| Formula | Space group | Theory | Result | measured |
|---|---|---|---|---|
| K11Pt4(HSO3)4(SO3)4Br2Cl7 | P1 | r²SCAN | formation energy from the elements -1.53 eV/atom | - |
| NaAlSi | No. 129 | r2SCAN+rVV10 | bulk modulus K 46 GPa | - |
| InGa$_{7}$As$_{8}$ | No. 216 | r2SCAN+rVV10 | formation energy from the elements -0.42 eV/atom | - |
| CsAgTeS$_{3}$ | No. 14 | r2SCAN+rVV10 | magnetic moment per atom 0.00 μB per atom | - |
| RbAuCl4 | C2/c | r2SCAN+rVV10 | crystallographic density D$_{x}$ 4.17 g/cc; energy relative to competing phases -94 meV per atom; E$_{coh}$ per atom 2.80 eV/atom | density = 3.95 g/cm³ |
| NiAl$_{6}$TiO$_{12}$ | No. 2 | r²SCAN | largest atomic magnetic moment 1.62 Bohr magnetons; magnetisation μ$_{0M}$ 0.00 T; E(lowest non-FM order) − E(FM) -1 meV per magnetic atom | - |
| LiPb$_{4}$GdTh$_{6}$Cl$_{36}$ | No. 147 | r2SCAN+rVV10 | bulk modulus K 20 GPa | - |
| Cd4SeS3 | Pmn21 | DD-RSH-CAM with spin-orbit coupling | calculated band gap E$_{g}$ 2.56 eV | - |
| GaAlSe$_{3}$ | No. 160 | r2SCAN+rVV10 | G 25 GPa; Young's modulus E 62 GPa | - |
| Pm2Ti2O7 | P21 | r²SCAN | formation energy from the elements -3.61 eV/atom | - |
| Y$_{3}$Ge$_{4}$Br (001) surface | No. 59 | r2SCAN+rVV10 | electron work function 3.42 eV | - |
| BaIr$_{2}$O$_{6}$ (11$\bar{2}$4) surface | No. 193 | r²SCAN | surface energy γ 0.88 J m⁻² | - |
| MgMn$_{3}$Mo$_{4}$O$_{16}$ | No. 3 | r2SCAN+U | bulk modulus K 133 GPa | - |
| Pb6BiCuTi16O40 | P1 | r2SCANh | calculated band gap E$_{g}$ 2.71 eV | - |
| CsVN$_{2}$ | No. 227 | r2SCAN+rVV10 | G 51 GPa; Young's modulus E 133 GPa | - |
| ErCa$_3$LiO$_5$ | C2, #5 | r²SCAN | V/N 13.1 Å³ per atom | - |